Computed values

We ran DFT (r2SCAN) on a (100) slab of YPdBC (P4/nmm) (9.3 Å thick film) and found that its calculated band-gap energy is 0.00 eV. When TaAlCu$_4$ (F$\bar{4}$3m) is calculated with SCAN, the calculated band-gap energy is 0.00 eV. We ran hybrid DFT (HSE06) on Rh3NiB2 (C2/m) and found that its calculated band-gap energy is 0.00 eV. When a (100) slab of Ta$_4$Cr (I4/m) (7.2 Å thick film) is calculated with DFT (PBEsol), the calculated band-gap energy is 0.00 eV. We ran hybrid DFT (HSE06) on a (100) slab of CaMgSb (I4/mmm) (6.6 Å thick film) and found that its calculated band-gap energy is 0.00 eV. We ran HSEsol on a (100) slab of MgPb$_4$Se$_5$ (C2/m) (12.2 Å thick film) and found that its calculated band-gap energy is 1.47 eV. In the lab, AgGaP2Se6 (β, trigonal) shows a band gap of 1.91 eV. When AgGaP2Se6 (C2) is calculated with HSE06+D3, the calculated band-gap energy is 1.48 eV. When the (11-20) surface of LiAuH2 (R-3m) (14.1 Å film) is calculated with hybrid DFT (HSE06) (remark: doubtful: the k-points may have missed a band edge, or a crossing of bands), the calculated band-gap energy is 1.48 eV.